Within r²SCAN, a neutral calcium monovacancy in cubic CaSiO3 perovskite (Ca-rich regime) is found to have a formation energy of 8.58 eV. Cu3GeTe4 in I-42m, tetragonal was studied in r²SCAN+rVV10, where its bulk elastic modulus equals 61 GPa. Within r²SCAN, B2 ZrCo in Pm-3m, cubic is found to have a spin polarization of the current (negative for minority spin) of 44 %, a smallest unscreened plasma frequency for any polarisation direction of 5.11 eV, a largest plasma energy ħω_p along any direction of 5.11 eV, an electron mean free path–resistivity product λρ_0 of 10.9 10⁻¹⁶ Ω m², a ρ_0λ along the optimal transport axis of 10.9 10⁻¹⁶ Ω m² and a worst-axis ρλ product of 10.9 10⁻¹⁶ Ω m². When MgAl2O4 (Fd-3m) is measured, the refractive index is 1.718 (spinel, isotropic). Within HSE06, of the electrons alone, at long wavelengths, normal spinel MgAl2O4 is found to have a birefringence magnitude of 0.000 and a refractive index (RI) of 1.693. Within r²SCAN, the iron aluminum silicide FeAl6Si2 in P-62m, hexagonal is found to have a magnetic moment per atom of 0.00 Bohr magnetons per atom. Within HSE, BiSb2Te3 in P-3m1, trigonal is found to have a theoretical density of 6.81 g/cm^3 and a formation energy ΔE_cp relative to the most competing phases of 10 meV/atom. Within the study of a defect (r²SCAN, along one configuration coordinate), palladium substituting for silicon in ordered BeSn0.5Si0.5As2 in I-4, tetragonal is found to have a defect emission linewidth (FWHM) at room temperature of 0.20 eV and a Huang-Rhys factor of the defect of 2.6. Within r²SCAN+rVV10, Ba2Mg15Al2 intermetallic in C2/m, monoclinic is found to have an atomic volume of 25.1 Å³/atom.